At the LAK level, NbCo2Ti [Fm-3m] shows a near-Fermi-level density of states (DOS, window half-width ≈ 0.2 eV) of 0.789 states/eV per atom, an average vF of 2.350 10⁵ m/s, a degree of spin polarisation around EF of 81.34 % and a max. atomic spin moment ms of 1.745 μ_B.

At the PBEsol level, AgMgBi [C2/m] shows a near-Fermi-level density of states (DOS, window half-width ≈ 0.2 eV) of 0.177 states/eV per atom.

At the r²SCAN+SOC level, TaIr2Ga [I4/mmm] shows a near-Fermi-level density of states (DOS, window half-width ≈ 0.2 eV) of 0.159 states/eV per atom and an average vF of 4.871 10⁵ m/s.

At the HSEsol level, BaCa4Cd [P4/mmm] (+3% biaxial strain in the (001) plane, other dimensions held) shows a near-Fermi-level density of states (DOS, window half-width ≈ 0.2 eV) of 0.938 states/eV per atom.

According to HSE06, YCu4Ag [F-43m] has a near-Fermi-level density of states (DOS, window half-width ≈ 0.2 eV) of 0.497 states/eV per atom.

According to LDA, AlTaPt2 [Pmm2] (on the lattice of MgTaPt2) has a near-Fermi-level density of states (DOS, window half-width ≈ 0.2 eV) of 0.498 states/eV per atom and an average vF of 4.329 10⁵ m/s.

According to r2SCAN, ZrCoAl5 [P4/mmm] has a near-Fermi-level density of states (DOS, window half-width ≈ 0.2 eV) of 0.299 states/eV per atom.

According to PBEsol, diindium selenide [P-3m1] has a near-Fermi-level density of states (DOS, window half-width ≈ 0.2 eV) of 0.311 states/eV per atom and an average vF of 8.531 10⁵ m/s.

At the HSE06 level, ScHfIr2 [P4/mmm] shows a near-Fermi-level density of states (DOS, window half-width ≈ 0.2 eV) of 0.251 states/eV per atom and an average vF of 8.148 10⁵ m/s.

At the r²SCAN+SOC level, Ga3AlN3P [P3m1] shows a near-Fermi-level density of states (DOS, window half-width ≈ 0.2 eV) of 0.043 states/eV per atom.

At the LDA level, TiMo2Se6 [P3m1] ((0001) biaxial strain, ε = -1.5%) shows a near-Fermi-level density of states (DOS, window half-width ≈ 0.2 eV) of 0.169 states/eV per atom, an E_strained − E_unstrained of 5.835 meV atom⁻¹ and an average in-plane stress (tensile positive) of -3.125 GPa.

According to mBEEF, NbZr2C [Cmcm] ((010) biaxial strain, ε = +1%) has a near-Fermi-level density of states (DOS, window half-width ≈ 0.2 eV) of 0.827 states/eV per atom.

At the WC level, LaInAlGe2 [P3m1] (with the lattice vectors of SrInAlGe2) shows a near-Fermi-level density of states (DOS, window half-width ≈ 0.2 eV) of 0.467 states/eV per atom.

At the PBEsol level, ordered Fe3Sn0.5Ge0.5 [P4/mmm] (with the lattice vectors of Fe6AlGe) shows a near-Fermi-level density of states (DOS, window half-width ≈ 0.2 eV) of 0.811 states/eV per atom, a degree of spin polarisation around EF of -67.82 % and a max. atomic spin moment ms of 2.143 μ_B.

According to r2SCAN, ordered Sn0.25Si0.75 [Pmma] has a near-Fermi-level density of states (DOS, window half-width ≈ 0.2 eV) of 0.087 states/eV per atom.

At the PBEsol level, WPtAg [P4/nmm] ((001) biaxial strain, ε = -2.4%) shows a near-Fermi-level density of states (DOS, window half-width ≈ 0.2 eV) of 0.480 states/eV per atom, an E_strained − E_unstrained of 23.59 meV atom⁻¹ and an average in-plane stress (tensile positive) of -9.526 GPa.